First-principles data

r²SCAN+rVV10 gives the etch step (*N)SnF3 + HF(g) → *NH + SnF4(g) (HF breaking the last Sn-N back bond; once the site has reacted with 2 HF; Sn in place of the reacting Si atom; the site also has a dative bond to *NH; the site also has a dative bond to *NH2) on (0001) surface of β-Si3N4 terminated by NH2 (6.0 nm⁻²) and NH (6.0 nm⁻²) (supercell cross-section 1.50 nm²) (remark: this method missed its lab check on barriers) an activation barrier relative to the adsorbed reactants of 1.12 eV, a transition state energy E_TS referenced to the free reactants of 0.36 eV, a reverse barrier from the adsorbed products of 1.72 eV and an effective activation energy E_a,eff (largest rise from any state to any subsequent state, desorption included) of 2.80 eV. DFT (r2SCAN) gives O interstitial in amorphous In-Ga-Zn-O (In:Ga:Zn = 2:1:1) (charge 0, as a peroxide ion, with O bonded to Ga at 2.09 Å, In at 2.29 Å, and O bonded to In at 2.18 Å, In at 2.19 Å) (remark: a learned potential made the glass) a distance between the two bonded oxygen atoms of 1.494 angstrom, a highest defect-mode frequency in the harmonic, fixed-host approximation of 847 1/cm and a mean atoms-in-molecules (AIM) charge of that oxygen of -0.72 e. ωB97M-V//ωB97X-D3(BJ) predicts that the dissociative (e,2e) reaction of gas-phase InH2 leading to neutral InH and the H⁺ ion (remark: not checked against measurements) has a thermochemical threshold at 0 K of 14.90 eV. ωB97X-D3(BJ) gives gaseous MoMeCl5 (name: pentachloro(methyl)molybdenum) a Hirshfeld charge q(Mo) of 0.69 e, a Hirshfeld partial charge on the methyl (Me) ligand of -0.04 e, a lowest Cl Hirshfeld atomic charge of -0.20 e and a maximum Cl partial atomic charge (Hirshfeld) of -0.09 e. optB88-vdW//r²SCAN+rVV10 gives the reaction Ru(PhEt)(Et-chd) → C16H21Ru* + H* (by C-H scission; Ru(PhEt)(Et-chd) = (1-ethyl-1,4-cyclohexadiene)(ethylbenzene)ruthenium) on bare Mo(110) slab (simulation cell cross-section 1.12 nm²) (remark: not checked against measurements) a ΔE_rxn (separated reactants → adsorbed products) of -4.47 eV. HSE06 on r²SCAN geometries gives an O atom (bonded to 1 In and 2 Ga at 1.87 to 2.15 Å) in amorphous InGaZnO4 cooled from the melt at 270 K/ps (pristine, quenched model 8) (remark: such values missed their lab check; a learned potential made the glass) a ¹⁷O quadrupole coupling constant (C_Q) of 5.90 MHz. r²SCAN-D4//ωB97X-D3(BJ) gives the gas-phase dissociative ionization e⁻ + InCl2(OEt) → InCl2 + OEt⁺ (rearranged) + 2 e⁻ (remark: not checked against measurements) a thermochemical threshold at 0 K of 9.10 eV. HISS predicts that H interstitial in amorphous In-Ga-Zn-O (In:Ga:Zn = 2:1:3) (structure 6, 162 atoms per cell) (remark: a learned potential made the glass; the activation energy is too high, to judge by measurements) has a migration energy for long-range transport measured from the global-minimum site, charge state +1 of 1.60 eV.